Calculated properties

| compound | space group | case | functional | remark | log10 of the diffusion coefficient in m²/s at 100 °C | log10 of the diffusion coefficient in m²/s at 400 °C | log10 of the diffusion coefficient in m²/s at 800 °C | apparent activation energy of the diffusion coefficient at 400 °C [eV] | log10 D0 (D0 in m²/s, T = 400 °C) |
|---|---|---|---|---|---|---|---|---|---|
| tantalum silicide (TaSi2) | P6222 | diffusion of interstitial B, along [001], the slowest diffusion direction | RPBE + harmonic transition-state theory on rescaled r2SCAN geometries and vibrations | not checked against measurements; most of the impurity would be trapped at vacancies, so a measured diffusivity would be lower | -31.9 | -20.3 | -14.9 | 1.93 | -5.8 |
| TiSi2 | Cmcm | P migration by the interstitial mechanism, at rest P takes a site of Si and pushes that atom out, in the fastest direction, along [001] | r2SCAN + harmonic transition-state theory | not checked against measurements; the lowest interstitial has a host atom off its site, which may take a high barrier to reach; in the undisturbed crystal it would dissolve less, bind to vacancies more strongly and perhaps move faster; one saddle of the network is mostly a move of host atoms, with an assumed prefactor; a lower path may have been missed; most of the impurity would be trapped at vacancies, so a measured diffusivity would be lower; reaching this path from the most stable site may cost more | -18.9 | -13.7 | -11.4 | 0.85 | -7.4 |